r²SCAN+D3(BJ) run on SrLi2GeS2Se2 (space group C2), +2% biaxial strain in the (001) plane finished: computed minimum direct band gap = 2.021 eV
MACE-MPA-0 (machine-learned potential) run on AlPbO3 (aluminum lead oxide) (space group P-31m) (remark: without LO-TO splitting) finished: top zone-centre optical mode = 557 cm-1
Stillinger-Weber (force field) run on Cd3Zn5S6Se2 (space group P3m1) finished: bulk modulus B_0 = 78 GPa
LDA run on IBrCl2 (space group P-1), at p = 4 GPa finished: lowest zone-center optical phonon frequency (negative if imaginary) = 51.37 cm-1